At the HSEsol level, Au1 Ir4 Pd1 Zn6 in I4/mmm, tetragonal ([001] axis strained by +2%, remaining dimensions unchanged) shows a calculated band gap of 0.00 eV.
According to GGA-PBEsol, B3PAsSb in P3m1 (-0.75% biaxial strain in the (0001) plane) has a lowest optical phonon at the zone centre (negative if imaginary) of 102.1 cm⁻¹, a mean lattice thermal conductivity at 300 K of 205.6 W/(m K), a lattice thermal conductivity across the c axis at 300 K of 253.6 W/(m K), a lattice thermal conductivity along the c axis at 300 K of 109.6 W/(m K) and a mean lattice thermal conductivity at 300 K with a single isotope of each element of 241.5 W/(m K).
According to MS2, Cd1 Cu2 S2 Se2 Si1 in Fmm2, orthorhombic has a hole mass (harmonic mean over directions) of 0.484 m_e.
At the BEEF-vdW level, RbAgTe in P4/nmm (remark: without LO-TO splitting) shows a highest zone-center phonon of 96 cm-1.
At the optB88-vdW level, Ta3Ir6Cu2Au in Immm shows a calculated band gap of 0.00 eV.
At the r²SCAN level, GaScIn2N4 in Cm (-1% biaxial strain in the (100) plane) (remark: without LO-TO splitting) shows a highest zone-center phonon of 633 cm-1.
According to r²SCAN, Cd1 Mg1 S1 Te1 in P3m1, trigonal (uniaxially strained by -0.5% along [0001]) (remark: without LO-TO splitting) has a highest zone-center phonon of 347 cm-1.
According to r²SCAN, Sc2 Zn1 Zr3 in P4/mmm, tetragonal has a volume of 22.0 Å³/atom.